Computed values

- amorphous InGaZnO4 (cooled at 3 K/ps), O atom (neighbours Ga at 1.89 Å (which has 4 O), Ga at 1.94 Å (4 O), Zn at 2.05 Å (4 O), Zn at 2.12 Å (4 O); 1.91 Å from the defect) at an O vacancy (charge +1; the missing O was bonded to 1 In, 1 Ga and 1 Zn; nearest metals Ga at 1.6 Å, Zn at 1.8 Å, In at 2.0 Å, Zn at 3.4 Å and In at 3.4 Å): r²SCAN (remark: not checked against measurements; a learned potential made the glass; this form is never the stable one in HSE06) oxygen-17 isotropic hyperfine coupling (HFC) -112 MHz, ¹⁷O hyperfine principal value (smallest in magnitude) -100 MHz, ¹⁷O hyperfine principal value (intermediate in magnitude) -101 MHz, principal ¹⁷O HFCC (largest in magnitude) -135 MHz